r2SCAN predicts that a neutral Si vacancy (9-fold site) in Y3GaSi3 (Imm2) (35-atom cell) has a displacement d_max of the most displaced host atom of 0.169 Å. HSE06 predicts that a (110)-oriented slab of Au-Ag compound AuAg₈ (~12 Å slab cut parallel to {100} of the cubic parent structure, with In occupying the outermost Ag sites) has a vacuum work function of 3.92 eV.